a-In–Ga–Zn–O with cation ratio In:Ga:Zn = 1:2:1, O atom (bonded to 1 In and 2 Ga; 3.34 Å from the defect) at an O vacancy (charge +2; the missing O was bonded to 1 In, 1 Ga and 1 Zn; nearest metals Zn at 2.5 Å, In at 2.8 Å, Ga at 2.9 Å, Ga at 3.2 Å and Zn at 3.3 Å) | HSE06 on r²SCAN geometries (remark: such values missed their lab check; a learned potential made the glass) | electric quadrupole coupling constant C_Q of the O-17 nucleus: 5.56 MHz
amorphous In-Ga-Zn oxide (In:Ga:Zn = 1:3:6), O atom (bonded to 1 In, 1 Ga and 1 Zn; 2.86 Å from the defect) at an O vacancy with one H 3.6 Å away (charge -1; as H on metal; the missing O was bonded to 4 Zn; the metals nearest to the vacant site are Zn at 1.6 Å, In at 1.6 Å, Zn at 1.9 Å, Zn at 3.3 Å and Zn at 3.5 Å) | LAK on r²SCAN geometries (remark: such values missed their lab check; a learned potential made the glass; metals trap two of the electrons, and in HSE06 such forms are almost never as stable as charge +1) | electric quadrupole coupling constant C_Q of the O-17 nucleus: 4.37 MHz
wurtzite AlN, complex of Li replacing Al and Ti replacing Al, charge +1, spin 1, about C1 symmetry, nucleus: Al with 4 N at 1.87 to 1.89 Å, 1.89 Å from the atom with the most spin | r²SCAN on HSE06 geometries (remark: the ground state is unsure; the isotropic part lacks core polarization) | isotropic hyperfine parameter a for ²⁷Al: -14.2 MHz | b(²⁷Al) = (A_∥ − A_iso)/2: 0.62 MHz
cubic intermetallic OsAl [Pm-3m], vanadium replacing Al, chemical-potential range limited by precipitation of the pure elements or by vacancies forming spontaneously, without other compounds as competing phases | RPBE on r²SCAN geometries (remark: not checked against measurements) | dissolution energy of V from bulk V (Os-rich): -1.11 eV | dissolution energy of V from bulk V (Al-rich): -0.38 eV